Simulation summary

Formula	Theory	Energy from the start [eV]
Si: silicon with 1 Ga, 1 N and 2 H added, and 1 Si removed, structure 5442eb	PBEsol	-0.06